First-principles data

Calculations on Sc₂CuAgSe₄ (Cm, no. 8) (at 3 GPa) with PBEsol (remark: without LO-TO splitting) yield a top optical phonon of 282 cm-1.
Calculations on TiZrMo₂Si₂ (I4mm, no. 107) with r²SCAN yield a density of states within about 0.2 eV of the Fermi level of 0.537 states/eV per atom.
With PBEsol, we obtain for Fr2NaTl3Cl6 (Amm2) a lowest optical phonon at the zone centre (negative if imaginary) of -100.3 cm⁻¹, a mean electronic relative permittivity of 3.328 and a long-wavelength refractive index (mean over directions) of 1.824.
With PBEsol, we obtain for ullmannite-type IrBiTe a volume of 23.1 Å³/atom.